Simulation summary

SiH3(NMe2) adsorbed on β-Si3N4(0001) with 6.0 Cl and 6.0 NH per nm², 0.67 intact molecules per nm²
functional: r²SCAN+rVV10
shortest nonbonded H···Cl distance between adsorbate H and surface Cl: 2.94 Å

an extra Ni atom in amorphous La2O3, charge +3, mean over cells' lowest sites
functional: DFT (r2SCAN)
remark: this method missed its lab check; a learned potential made the glass
first-neighbour distance of the Ni atom: 1.79 Å

Mg3CdTe4 in P-43m, Sb on Mg's site, an ordered alloy
functional: r²SCAN+rVV10 with HSE06 band edges
remark: such peaks were too low in GaN
luminescence peak if a centre of charge 0 captures a hole radiatively: 0.93 eV

monoclinic ZrO₂, space group P21/c, doped with sodium (6.25% of cation sites) and containing 4.69% compensating oxygen vacancies, fully relaxed, single Zr₃₀Na₂O₆₁ SQS
functional: HSE06 on r²SCAN+rVV10 geometries
remark: not checked against measurements
E − E_Pca2_1: -67.8 meV per formula unit

Ag in Fm3̄m, S substituting for Ag at the (111) coherent twin boundary
functional: r²SCAN (VASP)
remark: not checked against measurements
segregation energy at the site closest to the fault plane (negative = bound): -0.024 eV

*RuH₂(PF₃)₄ → *RuH(PF₃)₄ + *H on Ru(0001) predosed with oxygen to 7.5 atoms nm⁻², supercell area of 1.59 nm²
functional: harmonic transition-state theory on rev-vdW-DF2
remark: this method missed its lab check on clean surfaces' barriers; an adsorbed state may be short-lived; it may split as it lands; may be too fast, as any rise to the separated fragments isn't counted
log10 of the forward rate coefficient in s⁻¹ at 200 °C: 7.0
log10 of the forward rate coefficient in s⁻¹ at 300 °C: 8.0
log10 of the forward rate coefficient in s⁻¹ at 400 °C: 8.8

amorphous oxide of Ga and Zn in the atomic ratio 1:2, O atom (bonded to 1 Ga and 2 Zn; 2.58 Å from the defect) at interstitial H (charge -1; as H on metal; nearest metals Zn at 1.6 Å, Zn at 1.7 Å, Zn at 2.3 Å, Zn at 2.5 Å and Ga at 2.9 Å)
functional: HSE06 on r²SCAN geometries
remark: such values missed their lab check; a learned potential made the glass; usually not the lowest form at this charge
¹⁷O quadrupole coupling C_Q (eQV_zz/h): 4.43 MHz

Ru substituting for Ti at the coincidence interface of C54 TiSi2(001) with Ti-terminated TiN(111), one solute atom per 1.38 nm², matched at 7:19 surface cells, rotated by 4.2°, TiN strained by -3.1% and -3.6%, with a the shortest axis and c the longest
functional: DFT-PBEsol
remark: not checked against measurements; an idealized interface, with no sites tried inside the TiN; the host has moments that may be an artifact; the interface was relaxed in a higher electronic state
energy of the solute at its most stable segregation site minus that on a substitutional site in bulk TiSi₂: -1.01 eV

amorphous oxide of In and Zn in the atomic ratio 1:2, O atom (bonded to 2 In and 2 Zn; 3.41 Å from the defect) at interstitial H (charge +1; as a hydroxyl; nearest metals Zn at 2.5 Å, Zn at 2.5 Å, Zn at 2.7 Å, Zn at 2.7 Å and In at 2.8 Å)
functional: DFT (r2SCAN)
remark: such values missed their lab check; a learned potential made the glass
¹⁷O quadrupole coupling C_Q (eQV_zz/h): -3.41 MHz
asymmetry ηQ of the quadrupole coupling tensor: 0.69

InAl₃As₄ in P4̄3m, Cr-for-In substitution, atomically ordered alloy
functional: r²SCAN with HSE06 band edges
remark: this method missed its lab check
most positive thermodynamically stable charge state: 1 e

Cl_O in a-InGaZnO₄ (cooling rate 3 K/ps), avg. over sites
functional: HSE06 (relaxed in HSE06)
remark: a learned potential made the glass; not checked against measurements; some of the neutral vacancies are shallow in r2SCAN, and may ionise in a larger cell
Fermi level, counted upwards from the conduction band minimum, at which the ion takes two electrons and parts into a neutral O vacancy and a distant ion (charge +1): 0.46 eV

hydrogen interstitial defect in a-In-Mg-O, In/Mg = 5/1, 145-atom model no. 5
functional: HSE06 (relaxed in HSE06) + transition-state theory with r²SCAN prefactors
remark: a learned potential made the glass; the activation energy is too high, to judge by measurements on In-Ga-Zn oxides
activation energy Ea for diffusion of the defect with charge +1 between 100 and 400 °C: 0.89 eV
base-10 logarithm of the diffusivity prefactor D0 in cm²/s in the +1 charge state, 100–400 °C: -2.7

(001)-oriented monoclinic HfO₂ on amorphous SiO₂, O atom (bonded to 1 N at 1.19 Å; bonded to the added N; 0.9 Å into the amorphous SiO2 from the interface) at an O vacancy with added N (charge +3; 0.6 Å into the amorphous SiO2 from the interface) in a stack
functional: hybrid DFT (HSE06)
remark: one small model of the interface; includes a wider rearrangement of the stack; atoms move off their sites; the atoms were relaxed in a higher electronic state
ground-state IAO charge of O: -0.12 e

reaction Rh(EtCp)(CO)2* → Rh(CO)2* + (EtCp)* on Rh(111) precovered with 1.3 (EtCp) per nm², supercell area of 1.57 nm²
functional: optB88-vdW//rev-vdW-DF2
remark: the same calculation in rev-vdW-DF2 missed its lab check on clean surfaces' barriers; only an estimate, as no saddle converged
activation energy from the adsorbed reactant: 1.15 eV
energy of the activated complex relative to the reactant in the gas phase: -2.42 eV

NbOI₂-type NbOClBr monolayer, Cl/Br bridge-ordered, metals dimerized across Cl, polarization flipped uniformly across the cell, lattice held fixed, s = path length covering all atoms
functional: r²SCAN+rVV10
remark: not checked against measurements
energy change from the starting configuration at s = 0.04 Å: 2.2 meV per 8-atom cell
energy change from the starting configuration at s = 0.09 Å: 11.7 meV per 8-atom cell
energy change from the starting configuration at s = 0.14 Å: 18.3 meV per 8-atom cell
energy change from the starting configuration at s = 0.2 Å: 11.4 meV per 8-atom cell
energy change from the starting configuration at s = 0.25 Å: 8.5 meV per 8-atom cell

Fe/Ni(100) (single adatom)
functional: r²SCAN+rVV10
remark: this method missed its lab check on metal adatoms
adatom adsorption energy, E_ads = E(slab+atom) − E(slab) − E(atom): -4.544 eV